At the GGA-PBEsol level, Na2AgTiF7 (sodium silver titanium fluoride) in Cm, #8 shows a mean nearest-neighbour (NN) distance of silver for a coordination number of 9 of 2.725 Å and a mean nearest-neighbour (NN) distance of sodium for a coordination number of 9 of 2.643 Å.